BaSiS3 (P21/c, #14) by DFT-HSE06 => smallest HSE06 direct gap between the first and second conduction bands near the band edge (up to 5 eV) 0.01 eV
ordered CdTe0.5Se0.5 (P-4m2, #115) by DFT-HSE06 => smallest HSE06 direct gap between the first and second conduction bands near the band edge (up to 5 eV) 2.20 eV
Ge3Te2Se (P3m1, #156) by DFT-HSE06 => smallest HSE06 direct gap between the first and second conduction bands near the band edge (up to 5 eV) 0.26 eV
SiTe (R3m) by DFT-HSE06 => smallest HSE06 direct gap between the first and second conduction bands near the band edge (up to 5 eV) 0.05 eV
GaGeO3 (P21/c, #14), carriers: electrons by DFT-HSE06 => smallest HSE06 direct gap between the first and second conduction bands near the band edge (up to 5 eV) 0.00 eV
AlIn2N3 (Cmc21, #36) by DFT-HSE06 => smallest HSE06 direct gap between the first and second conduction bands near the band edge (up to 5 eV) 2.54 eV
ordered ZnSe0.75S0.25 (P-43m, #215) by DFT-HSE06 => smallest HSE06 direct gap between the first and second conduction bands near the band edge (up to 5 eV) 1.17 eV
ZnMg2S3 (Cmc21, #36) by DFT-HSE06 => smallest HSE06 direct gap between the first and second conduction bands near the band edge (up to 5 eV) 1.05 eV
Ga2Sr3O6 (R3, #146), carriers: electrons by DFT-HSE06 => smallest HSE06 direct gap between the first and second conduction bands near the band edge (up to 5 eV) 1.89 eV
Ga4SnO8 (C2/m) by DFT-HSE06 => smallest HSE06 direct gap between the first and second conduction bands near the band edge (up to 5 eV) 2.95 eV
Sn2Ba3O7 (I4/mmm, #139) by DFT-HSE06 => smallest HSE06 direct gap between the first and second conduction bands near the band edge (up to 5 eV) 1.88 eV